{"formula": "cubic ordered Sc0.25Al0.75N", "sg": "P-43m", "xc": "TASK", "median optical transition energy [eV]": 8.846}
{"formula": "CdSnZn2Te4", "sg": "I-4", "xc": "PBEsol", "median optical transition energy [eV]": 3.360}
{"formula": "orthorhombic Ba3PSb", "sg": "Pmmn", "xc": "r²SCAN", "median optical transition energy [eV]": 3.224}
{"formula": "rhombohedral Nb2Os3Sn2", "sg": "R3m", "case": "-1% strain applied along the [0001] axis", "xc": "r²SCAN", "median optical transition energy [eV]": 2.896, "energy relative to the unstrained structure [meV per atom]": 1.620, "axial stress under uniaxial loading (tensile positive) [GPa]": -2.899}
{"formula": "tetragonal Si", "sg": "P4_2/mnm", "xc": "mBJ", "median optical transition energy [eV]": 4.607}
{"formula": "Al4CO4", "sg": "Cmc21", "case": "+2.25% shear strain between [010] and [100]", "xc": "PBEsol", "median optical transition energy [eV]": 8.780, "energy relative to the unstrained structure [meV per atom]": 1.161, "shearing stress [GPa]": 1.367}
{"formula": "monoclinic Y2ZnSnO6", "sg": "C2/m", "xc": "TASK", "median optical transition energy [eV]": 10.32}
{"formula": "trigonal BaZn2As2", "sg": "P-3m1", "case": "(0001) in-plane biaxial strain of +2%", "xc": "r2SCAN-L", "median optical transition energy [eV]": 3.172, "energy relative to the unstrained structure [meV per atom]": 3.795, "⟨σ∥⟩ (tension positive) [GPa]": 1.943}